DFT results

## (101)-oriented α-cristobalite SiO2 with a single-silanol surface concentration of 4.9 × 10¹⁴ cm⁻², C atom (in C6H15O6Si; bonded to H, 2 O and C) of the adsorbed product of the step O-Si(OEt)3* + O3 → O-Si(OEt)2(OCHMe-OOOH)* (earlier: Si(OEt)4 binds at O-H and loses OEt as EtOH), adsorbate coverage of 0.61 per nm²
PBEsol ΔSCF on r²SCAN+rVV10 geometries results
remark: not checked against measurements; the product may have lower forms
C 1s core-electron binding-energy shift referenced to the C with 2 H, O and C neighbours in gas-phase tetraethoxysilane: 2.04 eV